Task: estimate the rev-vdW-DF2 result for Ni(CH2CHCH2)(CH2CCH2) adsorbed on Si-terminated NiSi2(111) (remark: this method missed its lab check).
Answer: formation energy (reference species: Ni(s), CH4(g), H2(g)) 4.91 eV

Task: estimate the r2SCAN result for tetragonal (P42/nmc) HfO2 with C on 6.25% of the cation sites (stress-free, one quasi-random Hf30C2O64 cell) (remark: not checked against measurements; the tetragonal cell is distorted, and is tetragonal only on average).
Answer: short lattice constant of the pseudocubic cell 5.058 angstrom, middle pseudocubic lattice parameter 5.090 angstrom and maximum pseudocubic lattice parameter 5.206 angstrom

Task: estimate the r2SCAN molecular dynamics result for one impact of a neutral 14 eV Ar atom on graphite(0001) (incident at 45° from the normal, on a line that passes 1.42 Å from C at the top and 0.43 Å from C at the top, slab at 0 K, depths below the host's highest atom, negative above it) (remark: one trajectory, not a mean).
Answer: kinetic energy (KE) of the substrate atoms at a simulation time of 161.5 fs 4.11 eV

Q: What does RPBE + harmonic transition-state theory on rescaled rev-vdW-DF2 geometries and vibrations give for migration of the O atom deeper into C54-type TiSi2 at its Si-terminated (111) surface (axes a < b < c, 1.5 O atoms/nm², from its most stable site up to 2.15 Å deep to that 2.15 to 4.3 Å deep) (remark: not checked against measurements; the clean surface is partly reconstructed)?
A: The rate constant at 200 °C expressed as log₁₀(k/s⁻¹) is 7.1, the rate constant at 300 °C expressed as log₁₀(k/s⁻¹) is 8.2 and the rate constant at 400 °C expressed as log₁₀(k/s⁻¹) is 8.9.

Q: What does r2SCAN-D4//ωB97X-D3(BJ) give for the homogeneous gas-phase silylation step BCl3 + Si2Cl6 → BCl2SiCl3 + SiCl4 (remark: not checked against measurements)?
A: The ΔrH(298 K) is 0.1 kJ/mol.

Q: What does optB88-vdW//rev-vdW-DF2 give for Ta(NH3)I4* isomerization to Ta(NH2)(HI)I3* on ε-TaN(10-11) (N termination) (remark: this method puts whole depositions too far uphill)?
A: The reaction energy relative to isolated adsorbed species, without coadsorbate interactions is 1.15 eV.

Task: estimate the dielectric-dependent range-separated hybrid r2SCAN result for freestanding monolayer 2H-MoTe2 with NH at the Te site (remark: a charge is only barely stable).
Answer: q at EF = E_VBM + Eg/2 0.00 e, largest stable q (signed) 0.00 e and lowest thermodynamically stable charge state -1 e

Task: estimate the ωB97M-V/C-PCM//B3LYP-D4 result for the aqueous cleavage of the Si-Si bond of Si(OSiH3)3-SiH3 (a cluster model of silicon under its native oxide) by HF2⁻ (3 further explicit waters, etchant at 1 mol/L, associative path) (remark: this method missed its lab check; B3LYP-D4 and ωB97M-V disagree, so the saddle may be misplaced).
Answer: Gibbs energy of activation at 25 °C taken as the largest increase from the reactants or any preceding minimum 82.1 kJ/mol and log10(k_Eyring/s⁻¹) per bond at 25 °C with 1 mol/L etchant -1.6